Simulation summary

| formula | space group | system | functional | result |
|---|---|---|---|---|
| Zr4O | Pm-3m, No. 221 | - | TM | electronic DOS in a window of about ±0.2 eV centered on the Fermi energy 0.717 states/eV per atom |
| Ta2WTi2C5 | P3m1 | - | DFT-PBEsol | electronic DOS in a window of about ±0.2 eV centered on the Fermi energy 0.582 states/eV per atom |
| PtGaGe | F-43m, No. 216 | on the lattice of CoGaGe | DFT-PBEsol | electronic DOS in a window of about ±0.2 eV centered on the Fermi energy 0.285 states/eV per atom; mean Fermi velocity ⟨vF⟩ 9.963 10⁵ m/s; direction-averaged Drude plasma frequency 7.678 eV; directionally averaged resistivity–mean free path product 9.356 10⁻¹⁶ Ω m² |
| BaAl2AuZn | I4mm, No. 107 | - | HISS | electronic DOS in a window of about ±0.2 eV centered on the Fermi energy 0.423 states/eV per atom |
| ε-Au3In | - | at 3 GPa | rMS-RPBEl | electronic DOS in a window of about ±0.2 eV centered on the Fermi energy 0.294 states/eV per atom |
| PbRe2O6 | P-31m | - | DFT-PBEsol | electronic DOS in a window of about ±0.2 eV centered on the Fermi energy 0.533 states/eV per atom; degree of spin polarisation around EF -41.37 %; max. atomic spin moment ms 0.484 Bohr magnetons |
| Ti3NbIn2 | P4/mmm, No. 123 | at 10 GPa | DFT-r2SCAN | electronic DOS in a window of about ±0.2 eV centered on the Fermi energy 0.611 states/eV per atom |
| ScTiRu | P-62m, No. 189 | - | HSE03 | electronic DOS in a window of about ±0.2 eV centered on the Fermi energy 0.931 states/eV per atom |